Calculated properties

[r²SCAN molecular dynamics] clean W(100), one impact of a neutral 25 eV He atom, incidence along the surface normal, lateral distance 1.45 Å to one W at the top and 1.70 Å to another W at the top, slab temperature 0 K (remark: one trajectory, not a mean): He projectile depth at deepest penetration (from the topmost host atom, positive downward) = 3.55 angstrom, distance of closest approach between the projectile and any W atom = 1.09 angstrom, largest kinetic energy acquired by a recoiling W atom of the target = 1.86 eV